Simulation summary

When As on O's site in wurtzite ZnO (space group P63mc) (net spin 0 μB at charge +5 and 1 μB at charge +4, in a metastable form at charge +5) is calculated with HISS (remark: it has rearranged away from the named sites; one charge is never the lowest (negative U); the same atoms are lower as another defect; an unsure charge correction; such values missed their lab check), the lattice relaxation energy in charge state +5, starting from the relaxed structure of charge state +4 is 2.53 eV.

When an O atom (bonded to 4 In at 2.16 to 2.26 Å) in amorphous mixed oxide of indium, gallium and zinc in the atomic proportions 2:1:2 (quenched structure 5, no defects) is calculated with r2SCAN (remark: such values missed their lab check; a learned potential made the glass; the sign means little, as η is near 1), the oxygen-17 quadrupolar coupling C_Q is -2.72 MHz and the quadrupole asymmetry parameter η is 0.91.

We ran rev-vdW-DF2 on solid Y(C13H28N3)(C5H5)2 (C13H28N3 has SMILES CC(C)N=C([N-]C(C)C)N(C(C)C)C(C)C) (molecular crystal, space group P21/c, Z = 4 in the primitive cell) (remark: this method missed its lab check on differences between like compounds; this functional's sublimation energies depend on the pseudopotentials) and found that its E_sub (no ZPE or thermal corrections) is 143.1 kJ/mol, its ΔH_subl at 298 K (est., static energy less 2RT) is 138.2 kJ/mol, its E_coh (relative to isolated molecules at the in-crystal geometry) is 148.5 kJ/mol and its intramolecular energy change on going from the crystal conformation to the relaxed gas-phase conformation is -5.4 kJ/mol.

When gaseous Cu(acac)2 (name: bis(acetylacetonato)copper) is calculated with r2SCAN-D4//ωB97X-D3(BJ) (remark: not checked against measurements; this method's vertical and adiabatic electronic energies are in an impossible order, so at least one is poor), the ionisation energy (vertical) is 7.52 eV.

We ran HSE06 on C substituting for O, with H added, near the a-HfO2/a-InGaZn4O7 interface (0.2 Å into the a-HfO2 from interface 1) (remark: one site in one model; the passivant doesn't stay bonded at the defect) and found that its net spin polarization N↑ − N↓ in charge state +3 is 0.00 Bohr magnetons.

We ran HSE06-D3(BJ)//r2SCAN+rVV10 on the etch step (*Ge)GeCl3 → *GeCl + GeCl2(g) (GeCl2 leaving) on (111)-oriented germanium in which every top surface atom carries one H atom (simulation box with 1.25 nm² in-plane area) (remark: r2SCAN+rVV10 missed its lab check on desorption) and found that its reaction energy to separated products is 1.28 eV and its E_des of the gaseous product is 0.68 eV.

We ran r2SCAN on a complex of Be incorporated on the B sublattice and Si incorporated on the B sublattice in hexagonal BN (at the measured lattice, charge 0, atom: Si with 4 N at 1.62 to 2.01 Å, part of the defect) and found that its Si Bader charge q (ground state) is 3.04 e.

We ran r2SCAN+rVV10 on tetragonal (P4mm) PbTiO3(001) sandwiched between short-circuited Ag(001) electrodes (film 16 cation planes thick, TiO2/PbO terminations (bottom/top), fcc Ag strained to the film, abrupt interfaces and a single domain, P pointing up, reached by spontaneous polarization reversal from down, plane 1 next to the bottom interface) (remark: not checked against measurements; the electrode is strained by up to 5.0%) and found that its average atoms-in-molecules (AIM) charge per cation in cation layer 7 is 2.30 e, its average atoms-in-molecules (AIM) charge per cation in cation layer 8 is 1.43 e, its average atoms-in-molecules (AIM) charge per cation in cation layer 9 is 2.30 e, its average atoms-in-molecules (AIM) charge per cation in cation layer 10 is 1.43 e, its average atoms-in-molecules (AIM) charge per cation in cation layer 11 is 2.30 e and its average atoms-in-molecules (AIM) charge per cation in cation layer 12 is 1.43 e.